Simulation summary

HZO (space group #7), rhodium replacing hafnium (Rh$_\text{Hf}$), net spin 0 μB at charge -3 and 1 μB at charge -4, in a metastable form at charge -3 by DD-r2SCAN (remark: it has rearranged away from the named sites; a lower electronic state was found; one charge is never the lowest (negative U); the host also self-traps holes; such values missed their lab check) → vertical luminescence energy for valence-band hole capture, initial defect charge -4 3.49 eV
amorphous In-Ga-Zn-O (In:Ga:Zn = 5:1:6), Ga atom (neighbours O at 1.83, 1.86 and 1.88 Å; H at 1.57 Å; nearest metal In at 3.05 Å; 1.57 Å from the defect) at an O vacancy with one H 3.2 Å away (charge -1; as H on metal; the missing O was bonded to 1 In, 1 Ga and 1 Zn; the metals nearest to the vacant site are In at 1.7 Å, In at 2.0 Å, In at 2.3 Å, Zn at 2.3 Å and Zn at 3.7 Å) by LAK ΔSCF on r2SCAN geometries (remark: not checked against measurements; a learned potential made the glass; the structure isn't a minimum in HSE06; metals trap two of the electrons, and in HSE06 such forms are almost never as stable as charge +1; without the cell's charged background, about 0.2 eV higher per unit of positive charge) → ΔE$_B$(Ga 2p) with respect to the pristine-film Ga average -0.03 eV
S_O substitutional defect near the interface of amorphous HfO$_2$ on 1L MoS$_2$, 0.9 Å into the amorphous HfO2 from interface 2, at a site bonded to 3 Hf by HISS (remark: one site in one model; a metastable level in HSE06; a nearby site is lower; a lower state of another sort isn't counted; includes a wider rearrangement of the stack; not converged with the cell's size; the same calculation in HSE06 missed its lab check) → defect level (+3/+2) above the valence band edge of monolayer MoS$_2$ 0.18 eV
reaction NiCp(NO)* → Ni(cyclo[CCHCHCHCH])(NO)* + H* on Al-terminated NiAl(100) by r2SCAN+rVV10//rev-vdW-DF2 (remark: the same calculation in rev-vdW-DF2 missed its lab check; it probably has a faster way to split) → transition-state energy relative to the gas-phase reactant -2.74 eV
formation of neutral [Ru(CH$_2$N$_5$)(OH)(H$_2$O)$_4$] and H⁺ from the [Ru(CH$_2$N$_5$)(H$_2$O)$_5$]⁺ cation in water, ligand, in any protonation state: 5-aminotetrazolate by r2SCAN-D4/SMD//B3LYP-D4 with no outer waters and a literature proton hydration energy (remark: the same calculation in ωB97M-V/SMD missed its lab check; the method's mean absolute error on like measurements is 4.0 log units) → dissociation constant (pKa, 25 °C) 10.1
single niobium atom on the (10-10) face of ruthenium by PBEsol → adatom–Ru bond length (shortest) at the most stable site 2.47 Å, elevation above the unadsorbed surface's outermost atom at the energetically lowest site 1.40 Å, q$_{Bader}$ at the most stable adsorption site 0.85 e, adatom spin moment magnitude (Hirshfeld) at the preferred adsorption site 0.00 Bohr magnetons
O_i near SiO$_2$/4H-SiC on the polar (0001) and (0001̄) faces (model 3), 0.3 Å into the 4H-SiC from interface 1, the Si face, (0001), of 4H-SiC against SiO2, bonded to 2 Si at charge 0, bonded to 2 Si at charge -2, Fermi level at the VBM of 4H-SiC, against O2 molecules by r2SCAN (remark: one site in one model; the defect moves or rebonds away from this site; not checked against measurements) → ΔE$_f$, charge state 0 0.94 eV
4H-silicon carbide (space group #186), magnesium replacing silicon adjacent to nitrogen replacing carbon (Mg$_\text{Si}$–N$_\text{C}$), 4H polytype, charge 0, spin 1/2, on the hexagonal site of C and the quasi-cubic site of Si, about C1 symmetry, nucleus: C with 3 Si at 1.82 to 1.83 Å and 1 Mg at 2.08 Å, 3.4 Å from the atom with the most spin by r2SCAN on HSE06 geometries (remark: in a test radical the isotropic part was over 25% off the all-electron value) → ¹³C isotropic hyperfine parameter a$_{iso}$ 9.20 MHz, dipolar ¹³C hyperfine coupling constant T (A∥ = a$_{iso}$ + 2T) 5.22 MHz
Al$_4$Sb$_3$As (space group #215), oxygen replacing antimony (O$_\text{Sb}$), an ordered alloy by DD-RSH-CAM (remark: this method missed its lab check) → most positive thermodynamically stable charge state 1 e, lower limit of the stable charge states -1 e
N diffusion along the coincidence interface of Mo(110) with N-terminated WC-type TaN(0001), matched at 15:14 surface cells, rotated by 0.4°, TaN strained by 1.4% and -0.7% by PBEsol (remark: the same calculation in r2SCAN missed its lab check; an idealized interface) → excess energy of N on a substitutional site over the most favorable N configuration there 1.57 eV, relative stability of the N interstitial (energy above the lowest-energy N state there) 0.00 eV
amorphous InGaZnO$_4$ generated with a cooling rate of 270 K/ps, In atom (with a share of the trapped electrons; neighbours O at 2.09, 2.16, 2.23 and 2.49 Å; nearest metal In at 2.75 Å; 3.03 Å from the defect) at interstitial H (charge -1; as a hydroxyl; nearest metals Zn at 2.3 Å, Zn at 2.4 Å, In at 3.0 Å, Ga at 3.0 Å and In at 3.0 Å) by HSE06 on r2SCAN geometries (remark: such values missed their lab check, which had only other elements; a learned potential made the glass; metals trap two of the electrons, and in HSE06 such forms are almost never as stable as charge +1) → C_Q (e²qQ/h) of ¹¹⁵In -295 MHz, asymmetry parameter of the nuclear quadrupole interaction 0.24
NH$_2$* + O* → NH* + OH* over the Mo/Si-terminated (110) face of tetragonal MoSi$_2$ by harmonic transition-state theory on rev-vdW-DF2 (remark: this method missed its lab check on barriers) → log10 of the forward rate constant in s⁻¹ at 200 °C, per site at unit coverages 2.7, log10 of the forward rate constant in s⁻¹ at 300 °C, per site at unit coverages 4.5, log10 of the forward rate constant in s⁻¹ at 400 °C, per site at unit coverages 5.8, lg(k$_{rev}$/s⁻¹) at 300 °C, site-normalised, unit coverages 5.2
Cu(cyclo[CCH2CH2CHCHCH2CH2CH])(hfac) adsorbed on Al/Cu-terminated θ-CuAl2(101), hfac: hexafluoroacetylacetonate by rev-vdW-DF2 → shortest bond from adsorbate Cu to surface Cu 2.61 Å, closest Cu(ads)–Al(surf) contact 2.89 Å, closest C(ads)–Al(surf) contact 2.06 Å, closest C(ads)–Cu(surf) contact 2.30 Å, closest O(ads)–Al(surf) contact 1.78 Å, max. Cu-C bond length (adsorbate) 2.36 Å
bare Ni(111), ordered monolayer of the phosphonic acid C10H6F17O3P (R-PO(OH)2 → RPO3H* + ½ H2, R = 1H,1H,2H,2H-perfluorodecyl), 2.4 molecules per nm², 1 per cell by optB88-vdW on rev-vdW-DF2 geometries (remark: this kind of calculation missed its lab check; such changes were mostly too negative; noisy by about 0.05 eV) → work function change upon coating 0.23 eV
bare θ-TaN(0001), ending in Ta, surface Ta atom (bonded to 3 N and H, and to C of the adsorbate; level with the adsorbate-free surface's top heavy atom; one of 2 alike) beside reacted SiMe3Cl (split into C2H6Si (on Ta), CH3 (on Ta) and Cl (on Ta)), coverage 1.12 per nm² by r2SCAN+rVV10 (remark: the surface is metastable, as it has a lower form; other products may be lower) → shortest Ta–N bond length 2.20 Å, Ta-N bond length (max) 2.25 Å, bonded Ta–H distance 2.25 Å, Ta(surface)-C(adsorbate) bond distance 2.29 Å
monoclinic hafnium oxide (space group #14), niobium replacing hafnium adjacent to silicon replacing hafnium (Nb$_\text{Hf}$–Si$_\text{Hf}$), charge 0, spin 1/2, about C1 symmetry, nucleus: Hf with 7 O at 2.06 to 2.24 Å, 3.42 Å from the atom with the most spin by HSE06 → net spin within the atom's Voronoi cell 0.005 electrons, spin-up minus spin-down s occupation in the atom's PAW sphere 0.001 electrons, d-projected spin magnetization within the atom's PAW sphere 0.004 electrons
ZrO$_2$ (polar orthorhombic, No. 29) doped with Sc on 3.12% of cation sites and H on 1.56% of anion sites, stress-free, one quasi-random Zr31ScO63H cell, single domain, axis 1 the long one and 3 along the polarization as counted from fluorite by PBEsol (remark: not checked against measurements) → piezoelectric tensor component e$_{33}$ -1.47 C/m2, piezoelectric tensor component e$_{31}$ -1.48 C/m2, piezoelectric tensor component e$_{32}$ -1.74 C/m2, piezoelectric tensor component e$_{15}$ -0.25 C/m2, piezoelectric tensor component e$_{24}$ 0.73 C/m2
a-In-Y-O (In:Y = 5:1) containing an H_i defect, mean over sites by DD-PBE0 + transition-state theory with r2SCAN prefactors (remark: a learned potential made the glass; not checked against measurements; in r2SCAN it would probably ionise first at some sites) → log10 k$_{hop}$(100 °C) in s⁻¹, minimum-E$_a$ H migration between metal cations, defect charge -1 2.1, log10 k$_{hop}$(250 °C) in s⁻¹, minimum-E$_a$ H migration between metal cations, defect charge -1 5.2, log10 k$_{hop}$(400 °C) in s⁻¹, minimum-E$_a$ H migration between metal cations, defect charge -1 6.9
amorphous As2Se3, one H2O molecule, at one cell's bottleneck, centred 1.99 Å from the nearest atom of the undisturbed glass, closest contact H to Se 2.32 Å by transition-state theory on r2SCAN+rVV10 (remark: not checked against measurements; a learned potential made the glass; one of the path's saddles is unconfirmed, so the barrier may be too low; a lower path may be missing; uncertain by an order of magnitude or more; a real film may be far more permeable) → log10 P at 200 °C for that cell (dilute-gas permeability P in mol/(m·s·Pa)) -19.1, log10 P at 400 °C for that cell (dilute-gas permeability P in mol/(m·s·Pa)) -17.9
gas-phase reaction LaCp2Cl → LaCp2 + Cl by a collision-limit estimate on r2SCAN-D4//PBE0-D3(BJ) (remark: not checked against measurements) → log10 of an upper bound on the high-pressure rate constant in s⁻¹ at 200 °C -40.7, log10 of an upper bound on the high-pressure rate constant in s⁻¹ at 300 °C -30.6, log10 of an upper bound on the high-pressure rate constant in s⁻¹ at 400 °C -23.6
wurtzite GaN (space group P63mc), Cd on Ga's site next to Mg on Ga's site, charge 0, spin 1, about Cs symmetry, nucleus: N with 3 Ga at 1.95 to 1.96 Å and 1 Cd at 2.21 Å, 3.61 Å from the atom with the most spin by HSE06 → ¹⁴N HFC principal value A$_{ii}$ (lowest in magnitude) -2.73 MHz, ¹⁴N A-tensor eigenvalue of intermediate magnitude -3.65 MHz, principal ¹⁴N hyperfine coupling constant of largest magnitude 30.9 MHz, core contribution to A$_{iso}$(¹⁴N) -12.1 MHz
wurtzite aluminum nitride (space group #186), cobalt replacing aluminum (Co$_\text{Al}$), charge +1, 5 unpaired electrons, no free-carrier scattering, 1e20 defects/cm³ by HSE06 (partly with r2SCAN force constants) + T-matrix and Boltzmann transport (remark: the same calculation in r2SCAN missed its lab check on dopants that give free carriers; the defect's scattering is probably a little low; leaves out scattering by the defect's spin or reorientation) → phonon thermal conductivity normal to the c-axis at 300 K 194 W/m-K, lattice thermal conductivity along the c axis at 300 K 186 W/m-K
wurtzite zinc oxide, copper replacing zinc adjacent to indium replacing zinc (Cu$_\text{Zn}$–In$_\text{Zn}$), charge +1, spin 1/2, about C1 symmetry, nucleus: O with 1 Cu at 1.91 Å and 3 Zn at 1.95 to 2.01 Å, 1.91 Å from the atom with the most spin by r2SCAN on HSE06 geometries → net spin within the atom's Voronoi cell 0.082 electrons
amorphous In-Ga-Zn-O (In:Ga:Zn = 3:1:1), O atom (bonded to 3 In; to 4 In without the defect; 3.63 Å from the defect) at interstitial H (charge -1; as a hydroxyl; nearest metals Ga at 2.6 Å, Ga at 2.7 Å, In at 2.7 Å, In at 2.8 Å and In at 3.2 Å) by LAK on r2SCAN geometries (remark: such values missed their lab check; a learned potential made the glass; metals trap two of the electrons, and in HSE06 such forms are almost never as stable as charge +1) → ¹⁷O NMR quadrupolar coupling parameter C_Q 3.27 MHz
titanium nitride (space group #225), brittle cleavage along a (100) sheet of Cl solutes occupying N lattice sites, 2.79 Cl per nm² or 1 per 4 primitive cells of the plane, neutral cell, cut between atomic planes 2.12 Å apart, with Ti and N outermost on both sides by RPBE on rescaled r2SCAN geometries (remark: not checked against measurements) → rigid ΔW$_{sep}$ per Cl atom (doped minus pure crystal) -1.37 eV, rigid-block cohesive strength estimated at the separation of maximum traction in r2SCAN 21.2 GPa, relative change in cohesive strength vs. the pure crystal (estimated at the r2SCAN peak-stress separation) -21.2 %
Ru$_2$Al$_3$ (space group #139), V_Al–S complex, the lowest of the inequivalent Al sites, S next to 4 Ru and 5 Al, including the vacancy's formation, S taken from H2S with release of H2, removed Al referred to the pure element by r2SCAN (remark: not checked against measurements) → dissolution energy neglecting zero-point vibrations 1.07 eV, E$_{sol}$ (with ZPE) 0.99 eV
rutile tin dioxide, cobalt replacing tin (Co$_\text{Sn}$), charge 0, spin 1/2, about D2h symmetry, nucleus: Co with 6 O at 1.91 to 1.93 Å, part of the defect and with the most spin by HSE06 (remark: not checked against measurements) → cobalt-59 electric quadrupole coupling constant eQV_zz/h -132 MHz, nuclear quadrupole coupling asymmetry η 0.18
Na$_2$Si$_2$O$_5$ glass, one triplet O2 molecule, at one cell's bottleneck, in a ring of 3 Na, 3 Si and 6 O atoms, centred 1.8 Å from the nearest atom of the undisturbed glass, closest contact O to Na 2.35 Å by r2SCAN on r2SCAN+rVV10 geometries (remark: not checked against measurements; a learned potential made the glass; bonds of the glass change; the search can miss sites where the gas takes an electron or reacts; one of the path's saddles is unconfirmed, so the barrier may be too low) → permeation barrier (highest point on the lowest-barrier path through the glass, relative to the free gas) 0.97 eV, diffusion barrier (highest point on the lowest-barrier path through the glass, relative to the lowest-energy site) 0.85 eV
Zn$_4$SeS$_3$ (space group #215), bismuth replacing sulfur (Bi$_\text{S}$), an ordered alloy by r2SCAN with HSE06 band edges (remark: spin-orbit coupling matters here, and is left out; the host's gap may be too narrow; this method missed its lab check) → trap level E$_t$ − E$_v$ (1+/2+) 0.31 eV, trap depth E$_c$ − E$_t$ (1+/2+) 2.72 eV, trap level E$_t$ − E$_v$ (0/1+) 1.16 eV, trap depth E$_c$ − E$_t$ (0/1+) 1.87 eV, trap level E$_t$ − E$_v$ (1−/0) 1.69 eV, trap depth E$_c$ − E$_t$ (1−/0) 1.34 eV
copper (space group #225), brittle cleavage along a (100) sheet of Mo solutes occupying Cu lattice sites, 3.92 Mo per nm² or 1 per 4 primitive cells of the plane, neutral cell, cut between atomic planes 1.79 Å apart by r2SCAN → rigid decohesion energy at an opening of 2.2 Å 3.423 J/m^2, unrelaxed cleavage energy at full separation 3.791 J/m^2
bare Si(111)-(2×2) surface with adatoms, reaction Sb(CH3)3(g) → Sb(CH3)2* + CH3* (dissociative adsorption; Sb(CH3)2 goes to the Si rest atom and CH3 to the Si adatom) at an adatom and the nearest rest atom (bare Si and bare Si), 1.54 nm² cell by rev-vdW-DF2//r2SCAN+rVV10 (remark: not checked against measurements) → reaction energy from separated reactants to product -2.36 eV
defect complex of an oxygen vacancy and an added chlorine atom near the a-La$_2$O$_3$/a-SiO$_2$ heterointerface, 0.5 Å into the amorphous La2O3 from interface 1 by r2SCAN (remark: one site in one model; not checked against measurements) → E$_{reaction}$ (passivation, Cl$_2$ reservoir) at E$_F$ = E$_{midgap}$ of amorphous La$_2$O$_3$, negative for exothermic -2.48 eV, E$_{reaction}$ (passivation by HCl, −1/2 H$_2$) at E$_F$ = E$_{midgap}$ of a-La$_2$O$_3$, negative for exothermic -1.51 eV